Computed values

Crystal; Space group; Method; Result
CaEuNCl; R3m, #160; r2SCAN; "DOS effective mass md* of the conduction band 1.2 m0; NC (300 K) 3.3e+19 per cm³; E(next same-spin CB) − E(lowest CB) 2.05 eV; exchange splitting between the conduction band minima of the two spin channels 0.26 eV; valence band DOS mass 36 m0; Nv at 300 K 5.4e+21 per cm³"
Ca2MnIrO6; P21/c; r2SCAN+U; bulk modulus K 137 GPa
Sc₂AlVO₆ (scandium aluminum vanadium oxide); R3, #146; r2SCAN+U shifted to the HSE06 gap; "ordinary refractive index at 589 nm 2.06; refractive index for 589 nm light polarised parallel to the c-axis 2.00"
half-Heusler LiAlSn; F4̄3m, #216; r2SCAN shifted to the HSE06 gap; "absorption coefficient at 589 nm from direct transitions 34 per μm; photovoltaic efficiency limit of a 0.5 μm film from direct optical transitions 3.8 %"